{"compound": "the fourth transition state in the aqueous cleavage of the Si-N bond of Si(NHSiH3)2(OH)-NHSiH3 (a cluster model of silicon nitride) by water (helped by ethylenediamine)", "system": "3 further explicit waters, etchant at 1 mol/L, associative path; at this point: Si-N breaks", "method": "B3LYP-D4/C-PCM", "Si-N distance (bond to the leaving group) [Å]": 2.431, "magnitude of the imaginary frequency [cm-1]": 102}
{"compound": "the sixth transition state in the aqueous cleavage of the Si-N bond of Si(NH2)2F-NH2 (a cluster model of silicon nitride) by H3PO4", "system": "3 further explicit waters, etchant at 1 mol/L, associative path; at this point: Si-N breaks", "method": "B3LYP-D4/C-PCM", "Si-N distance (bond to the leaving group) [Å]": 3.047, "magnitude of the imaginary frequency [cm-1]": 106}
{"compound": "second intermediate in the aqueous cleavage of the Si-N bond of Si(NH2)3-NHSiH3 (a cluster model of silicon nitride) by OH⁻ with N(CH3)4⁺", "system": "3 further explicit waters, etchant at 1 mol/L, its parts already together, associative path; at this point: adduct", "method": "B3LYP-D4/C-PCM", "Si-N distance (bond to the leaving group) [Å]": 1.758, "Si-O distance (new bond) [Å]": 1.762, "angle between the new bond and the bond to the leaving group [degrees]": 93}
{"compound": "second TS of H₃PO₄-promoted hydrolytic Si–N bond scission in aqueous Si(NH₂)₃-N(CH₃)SiH₃ (a molecular model of SiCN)", "system": "3 further explicit waters, etchant at 1 mol/L, associative path; at this point: 2 H transfers", "method": "B3LYP-D4/C-PCM", "Si-N distance (bond to the leaving group) [Å]": 1.762, "magnitude of the imaginary frequency [cm-1]": 636}
{"compound": "third intermediate in the aqueous cleavage of the Si-N bond of Si(NH2)(OH)2-NHSiH3 (a cluster model of silicon nitride) by F⁻", "system": "3 further explicit waters, etchant at 1 mol/L, associative path; at this point: adduct", "method": "B3LYP-D4/C-PCM", "Si-N distance (bond to the leaving group) [Å]": 2.155, "Si-F distance (new bond) [Å]": 1.722, "angle between the new bond and the bond to the leaving group [degrees]": 172}
{"compound": "sixth intermediate in the aqueous cleavage of the Si-N bond of Si(NH2)3-N(CH3)SiH3 (a cluster model of SiCN) by acid hydrolysis with H3O⁺", "system": "3 further explicit waters, etchant at 1 mol/L, associative path; at this point: adduct", "method": "B3LYP-D4/C-PCM", "Si-N distance (bond to the leaving group) [Å]": 2.061}
{"compound": "the first intermediate in the aqueous cleavage of the Si-N bond of Si(NHSiH3)3-NH2 (a cluster model of silicon nitride) by water (helped by NH3)", "system": "3 further explicit waters, etchant at 1 mol/L, associative path; at this point: adduct", "method": "B3LYP-D4/C-PCM", "Si-N distance (bond to the leaving group) [Å]": 1.778, "Si-O distance (new bond) [Å]": 1.871, "angle between the new bond and the bond to the leaving group [degrees]": 89}
{"compound": "second transition state in the aqueous cleavage of the Si-N bond of Si(OH)3-NH2 (a cluster model of silicon nitride) by F⁻", "system": "no further explicit waters, etchant at 1 mol/L, associative path; at this point: Si-N breaks", "method": "B3LYP-D4/C-PCM", "Si-N distance (bond to the leaving group) [Å]": 2.645, "magnitude of the imaginary frequency [cm-1]": 114}
{"compound": "transition state of the gas-phase ligand exchange Ru(Me-amd)2(CO)2 + Si2H6 → RuH(Me-amd)(CO)2 + CH3NC(CH3)N(CH3)SiH2SiH3", "system": "singlet path, step 2 of 2; Me-amd: N,N'-dimethylacetamidinate", "method": "ωB97X-D3(BJ)", "Si-N distance (bond that the reaction forms) [Å]": 1.96, "Si-N Mayer bond order (bond that the reaction forms)": 0.58}
{"compound": "second intermediate in the aqueous cleavage of the Si-N bond of Si(OH)3-NHSiH3 (a cluster model of silicon nitride) by NH2OH (by its O)", "system": "3 further explicit waters, etchant at 1 mol/L, associative path; at this point: adduct", "method": "B3LYP-D4/C-PCM", "Si-N distance (bond to the leaving group) [Å]": 2.053}
{"compound": "reactant complex of the gas-phase reaction Hf(N(CH3)2)4 + cyclo[NHSiH2NHSiH2] → Hf(NHSiH2NHSiH2N(CH3)2)(N(CH3)2)3", "system": "singlet; second reactant: a molecular model of a silazane ring of two Si; surface modeled: silicon nitride", "method": "ωB97X-D3(BJ)", "Si-N distance (bond that the reaction forms) [Å]": 1.82, "Si-N Mayer bond order (bond that the reaction forms)": 0.82}
{"compound": "gaseous Si(NH2)4", "method": "PBE0-D3(BJ)", "Si-N distance (centre to ligand) [Å]": 1.718, "intrinsic atomic orbital charge on the central Si [e]": 1.55, "Bader charge on the central Si [e]": 3.16}
{"compound": "sixth intermediate in the aqueous cleavage of the Si-N bond of Si(NH2)2F-N(SiH3)2 (a cluster model of silicon nitride) by water", "system": "3 further explicit waters, in pure water, associative path; at this point: adduct", "method": "B3LYP-D4/C-PCM", "Si-N distance (bond to the leaving group) [Å]": 2.089}